Compound	Symmetry	observed	Theory	Remark	Energy of formation [eV/atom]
Mg3Hf2Zr4In3	P-1	-	PET-OMAD-S (machine-learned potential)	-	-0.2
LiIn2AsS2	#119	-	PET-OMat-S (machine-learned potential)	-	-0.7
double perovskite Sr2AlNbO6	-	-	DFT-PBEsol	-	-3.1
K2Pb2O3	#199	-	hybrid DFT (HSE06)	-	-1.2
YHfGe	#129	-	vdW-DF3-opt2	-	-0.7
Sc2TiZnN	#123	-	DFT-PBEsol	-	-1.0
LiBa4AgC2O10	I-42m	-	r2SCAN+D3(BJ)	doubtful: it includes the strain energy of another functional's geometry	-2.3
PbSnTe2	#166	-	LDA+SOC	-	-0.3
Al4S2Te3Se	P1	-	DFT-PBEsol	-	-0.6
CuPt-ordered GaP0.5As0.5	-	-	DFT-PBEsol	-	-0.4
Y3GaC	#221	-	DFT-PBEsol	-	-0.5
TaAlRu3	#63	-	r2SCAN+SOC	-	-0.5
Ca2SiO4	#55	Ca2SiO4 (phase not stated): formation enthalpy -2307.5 kJ/mol (single crystal, 298 K)	DFT-PBEsol	-	-2.9
ScAgAl	#38	-	DFT (r2SCAN)	doubtful: the cell's symmetry or starting geometry may have kept it from a lower structure	-0.4
CsMgN3O6	R3	-	DFT (LDA)	doubtful: it includes the strain energy of another functional's geometry	-1.2
MgPt2Ni	#65	-	r2SCAN+rVV10	-	-0.5
LuSc2S4	C2/m	-	SevenNet-l3i5 (machine-learned potential)	-	-2.0
CaB2Se4	#66	-	hybrid DFT (HSE06)	-	-0.7
WCu2Ag	#123	-	PET-MAD-S 1.6 (machine-learned potential)	-	0.3
Ba2LaVO6	#225	-	DFT-PBEsol	-	-2.9
TiNi2Cu	#119	-	SevenNet-l3i5 (machine-learned potential)	-	-0.3
ordered Ba0.5Sr0.5Sn0.5Ge0.5	#38	-	PET-OMat-S (machine-learned potential)	-	-0.6
Ca2CuIn	#123	-	DFT-PBEsol	-	-0.2
ZrSnS3Se	#156	-	RPA@r2SCAN	-	-1.2